Simulation summary

Calculations on Ru(EtCp)(dmpd) adsorbed on Ru(0001) precovered with 0.6 dmpd per nm² (1.59 nm² cell, dmpd: 2,4-dimethylpentadienyl) with rev-vdW-DF2 yield a maximum Ru-C bond length within the adsorbate of 2.23 Å and a longest intra-adsorbate C-C bond length of 1.53 Å.